{"formula": "CoNi2Zr4P8", "sg": "No. 115", "xc": "PBE", "maximum local spin moment [μ_B]": 0.700}
{"formula": "PtMn", "sg": "P4/mmm", "case": "+2% uniaxial strain along [001]", "xc": "PBEsol", "remark": "doubtful: the run may have ended in a false, metastable or unconverged electronic or spin state", "average DOS within approximately ±0.4 eV of the Fermi level [states/eV per atom]": 0.602, "maximum local spin moment [μ_B]": 3.439, "energy relative to the unstrained structure [meV atom⁻¹]": 3.105, "uniaxial stress (+ tensile, − compressive) [GPa]": 3.882, "experiment": "unstrained PtMn (tetragonal, P4/mmm): ordered moment = 4.3 μB (for Mn, 290 K)"}